1. orthorhombic Sc₂ZrO₅ (#62): the study of doping limits (r²SCAN, against HSE06's band edges) upper limit of the Fermi level under n-type doping, measured down from the CBM 1.65 eV, p-type Fermi-level pinning energy above the valence-band maximum 2.22 eV
2. tetragonal CuIn₂AsSe₂ (#119): the study of doping limits (r²SCAN+rVV10, against HSE06's band edges) upper limit of the Fermi level under n-type doping, measured down from the CBM -0.46 eV, p-type Fermi-level pinning energy above the valence-band maximum 0.19 eV
3. Sn3GeO8 (Immm): the study of doping limits (r²SCAN, against HSE06's band edges) upper limit of the Fermi level under n-type doping, measured down from the CBM -2.14 eV, p-type Fermi-level pinning energy above the valence-band maximum 0.79 eV
4. monoclinic CuHg₂InSe₄ (#8): the study of doping limits (r²SCAN+rVV10, against HSE06's band edges) upper limit of the Fermi level under n-type doping, measured down from the CBM -0.37 eV, p-type Fermi-level pinning energy above the valence-band maximum 0.32 eV
5. tetragonal ordered Cd₀.₅Zn₀.₅SnAs₂ (#82): the study of doping limits (r²SCAN+rVV10, against HSE06's band edges) upper limit of the Fermi level under n-type doping, measured down from the CBM -0.54 eV, p-type Fermi-level pinning energy above the valence-band maximum -0.04 eV
6. orthorhombic In₅As₃Se₃ (#25): the study of doping limits (r²SCAN, against HSE06's band edges) upper limit of the Fermi level under n-type doping, measured down from the CBM -0.57 eV, p-type Fermi-level pinning energy above the valence-band maximum 0.48 eV, minimum of the electron and hole doping limits -0.57 eV
7. monoclinic TlIn₅Se₇ (#11): the study of doping limits (r²SCAN+rVV10, against HSE06's band edges) upper limit of the Fermi level under n-type doping, measured down from the CBM -0.19 eV, p-type Fermi-level pinning energy above the valence-band maximum -0.04 eV
8. IrPTe (Pbca): the study of doping limits (r²SCAN, against HSE06's band edges) upper limit of the Fermi level under n-type doping, measured down from the CBM 0.00 eV, p-type Fermi-level pinning energy above the valence-band maximum 0.27 eV, minimum of the electron and hole doping limits 0.00 eV
9. orthorhombic KAlSb₄ (#62): the study of doping limits (r²SCAN+rVV10, against HSE06's band edges) upper limit of the Fermi level under n-type doping, measured down from the CBM -0.56 eV, p-type Fermi-level pinning energy above the valence-band maximum -0.25 eV
10. rhombohedral NaTbSe₂ (#166): the study of doping limits (r²SCAN, against HSE06's band edges) upper limit of the Fermi level under n-type doping, measured down from the CBM -0.54 eV, p-type Fermi-level pinning energy above the valence-band maximum 0.25 eV
11. Li2CuSb (F-43m): the study of doping limits (r²SCAN+rVV10, against HSE06's band edges) upper limit of the Fermi level under n-type doping, measured down from the CBM 1.53 eV, p-type Fermi-level pinning energy above the valence-band maximum -2.02 eV
12. monoclinic Ag₄CdSi₂S₇ (#9): the study of doping limits (r²SCAN, against HSE06's band edges) upper limit of the Fermi level under n-type doping, measured down from the CBM 1.34 eV, p-type Fermi-level pinning energy above the valence-band maximum 0.33 eV, max(n-type doping limit below CBM, p-type doping limit above VBM) 1.34 eV
13. monoclinic CuZn₂GaS₄ (#8): the study of doping limits (r²SCAN, against HSE06's band edges) upper limit of the Fermi level under n-type doping, measured down from the CBM 0.53 eV, p-type Fermi-level pinning energy above the valence-band maximum 0.09 eV, minimum of the electron and hole doping limits 0.09 eV
14. monoclinic BaSiP₂ (#15): the study of doping limits (r²SCAN, against HSE06's band edges) upper limit of the Fermi level under n-type doping, measured down from the CBM -0.33 eV, p-type Fermi-level pinning energy above the valence-band maximum 0.10 eV
15. rhombohedral Ba₂PBr (#166): the study of doping limits (r²SCAN+rVV10, against HSE06's band edges) upper limit of the Fermi level under n-type doping, measured down from the CBM -0.799 eV, p-type Fermi-level pinning energy above the valence-band maximum 0.74 eV
16. tetragonal BeCdSn₂P₄ (#82): the study of doping limits (r²SCAN, against HSE06's band edges) upper limit of the Fermi level under n-type doping, measured down from the CBM 0.145 eV, p-type Fermi-level pinning energy above the valence-band maximum 0.22 eV
17. orthorhombic CsYCdTe₃ (#63): the study of doping limits (r²SCAN, against HSE06's band edges) upper limit of the Fermi level under n-type doping, measured down from the CBM 0.41 eV, p-type Fermi-level pinning energy above the valence-band maximum -0.18 eV
18. orthorhombic KGaSb₄ (#62): the study of doping limits (r²SCAN+rVV10, against HSE06's band edges) upper limit of the Fermi level under n-type doping, measured down from the CBM -0.50 eV, p-type Fermi-level pinning energy above the valence-band maximum -0.32 eV
19. thoreaulite (SnTa₂O₆): the study of doping limits (r²SCAN, against HSE06's band edges) upper limit of the Fermi level under n-type doping, measured down from the CBM 0.83 eV
20. orthorhombic BiSbS₃ (#62): the study of doping limits (r²SCAN+rVV10, against HSE06's band edges) upper limit of the Fermi level under n-type doping, measured down from the CBM 0.08 eV, p-type Fermi-level pinning energy above the valence-band maximum 0.49 eV
21. tetragonal CuAuInAlSe₄ (#82): the study of doping limits (r²SCAN, against HSE06's band edges) upper limit of the Fermi level under n-type doping, measured down from the CBM 0.71 eV, p-type Fermi-level pinning energy above the valence-band maximum 0.12 eV
22. tetragonal Zn₄BeS₅ (#119): the study of doping limits (r²SCAN, against HSE06's band edges) upper limit of the Fermi level under n-type doping, measured down from the CBM 0.77 eV, p-type Fermi-level pinning energy above the valence-band maximum -0.22 eV, max(n-type doping limit below CBM, p-type doping limit above VBM) 0.77 eV
23. tetragonal Ga₄PbSb₂Te (#121): the study of doping limits (r²SCAN+rVV10, against HSE06's band edges) upper limit of the Fermi level under n-type doping, measured down from the CBM 0.217 eV, p-type Fermi-level pinning energy above the valence-band maximum 0.43 eV
24. orthorhombic lithium hafnate (#65): the study of doping limits (r²SCAN, against HSE06's band edges) upper limit of the Fermi level under n-type doping, measured down from the CBM 0.17 eV
25. cubic ordered Cd₀.₂₅Zn₀.₇₅Se (#215): the study of doping limits (r²SCAN, against HSE06's band edges) upper limit of the Fermi level under n-type doping, measured down from the CBM -0.37 eV, p-type Fermi-level pinning energy above the valence-band maximum -0.34 eV, minimum of the electron and hole doping limits -0.37 eV
26. cubic Y₂GeTe₄ (#227): the study of doping limits (r²SCAN+rVV10, against HSE06's band edges) upper limit of the Fermi level under n-type doping, measured down from the CBM 0.89 eV, p-type Fermi-level pinning energy above the valence-band maximum -0.39 eV
27. tetragonal CuZn₂GaTe₄ (#121): the study of doping limits (r²SCAN, against HSE06's band edges) upper limit of the Fermi level under n-type doping, measured down from the CBM 0.825 eV, p-type Fermi-level pinning energy above the valence-band maximum 0.08 eV
28. CuHg2GaSe4 (I-42m): the study of doping limits (r²SCAN, against HSE06's band edges) upper limit of the Fermi level under n-type doping, measured down from the CBM -0.36 eV, p-type Fermi-level pinning energy above the valence-band maximum 0.28 eV, max(n-type doping limit below CBM, p-type doping limit above VBM) 0.28 eV
29. tetragonal ordered AgGa₀.₅Al₀.₅Te₂ (#82): the study of doping limits (r²SCAN+rVV10, against HSE06's band edges) upper limit of the Fermi level under n-type doping, measured down from the CBM 0.776 eV, p-type Fermi-level pinning energy above the valence-band maximum -0.23 eV
30. In4Te3 (Pnnm): the study of doping limits (r²SCAN+rVV10, against HSE06's band edges) upper limit of the Fermi level under n-type doping, measured down from the CBM -0.05 eV, p-type Fermi-level pinning energy above the valence-band maximum 0.09 eV
31. triclinic thallium carbodiimide (#2): the study of doping limits (r²SCAN+rVV10, against HSE06's band edges) upper limit of the Fermi level under n-type doping, measured down from the CBM 0.40 eV, p-type Fermi-level pinning energy above the valence-band maximum 0.34 eV
32. trigonal ordered Ga₀.₅Al₀.₅N (#156): the study of doping limits (r²SCAN, against HSE06's band edges) upper limit of the Fermi level under n-type doping, measured down from the CBM -0.47 eV, p-type Fermi-level pinning energy above the valence-band maximum 0.30 eV, minimum of the electron and hole doping limits -0.47 eV